According to LDA, a (110) slab of tetragonal SrCaO2 (#123) (17.4 Å thick film) (remark: doubtful: it includes the strain energy of another functional's geometry) has a surface energy γ of 0.82 J/m^2.

At the r²SCAN level, a (110) slab of monoclinic Ti3Nb2Ru5 (#10) (8.4 Å thick film) shows a surface energy γ of 2.74 J/m^2.

According to PBEsol, a (11-20) slab of rhombohedral SnGe3S2Se2 (#160) (5.9 Å thick film) has a surface energy γ of 0.42 J/m^2.

At the PET-MAD-S 1.6 (machine-learned potential) level, a (100) slab of monoclinic AuCu2In4 (#12) (7.1 Å thick film) shows a surface energy γ of 0.93 J/m^2.

According to PBEsol, the (001) surface of YRuO4 (P21/c) (3.6 Å film) (remark: doubtful: this method may have relaxed the cell to another structure than the given one) has a surface energy γ of 1.07 J/m^2.

At the r²SCAN level, the (110) surface of MgRuRhSi (F-43m) (12.6 Å film) shows a surface energy γ of 1.93 J/m^2.

At the r²SCAN level, the (100) surface of ZrNiSi (Imm2) (9.8 Å film) shows a surface energy γ of 2.35 J/m^2.

According to PET-OMat-S (machine-learned potential), the (001) surface of LaIn3Bi2 (C2/c) (13.8 Å film) has a surface energy γ of 0.32 J/m^2.

According to PET-MAD-S 1.6 (machine-learned potential), a (100) slab of tetragonal Y2Zn2Al (#127) (6.9 Å thick film) has a surface energy γ of 1.28 J/m^2.

According to r²SCAN+rVV10, a (100) slab of tetragonal CaCoSi (#129) (9.7 Å thick film) has a surface energy γ of 1.56 J/m^2.

At the EAM (force field) level, a (100) slab of monoclinic Pt2Pd2Ni5 (#12) (15.6 Å thick film) shows a surface energy γ of 1.93 J/m^2.

At the HISS+SOC level, a (010) slab of monoclinic Sr2Bi2O2Te3 (#12) (6.4 Å thick film) (remark: doubtful: it includes the strain energy of another functional's geometry) shows a surface energy γ of 0.64 J/m^2.

At the HSE06 level, the (100) surface of YAu2Ga2 (P4/nmm) (10.6 Å film) (remark: doubtful: it includes the strain energy of another functional's geometry) shows a surface energy γ of 1.12 J/m^2.

At the r²SCAN+SOC level, the (111) surface of Hf6Zr2N (Fm-3m) (20.6 Å film) (remark: doubtful: it includes the strain energy of another functional's geometry) shows a surface energy γ of 1.89 J/m^2.

According to LDA, a (101) slab of tetragonal AuAg2S2 (#139) (10.8 Å thick film) (remark: doubtful: it includes the strain energy of another functional's geometry) has a surface energy γ of 0.38 J/m^2.

According to PET-OMAD-S (machine-learned potential), a (100) slab of orthorhombic YCuS2 (#62) (19.9 Å thick film) has a surface energy γ of 0.55 J/m^2.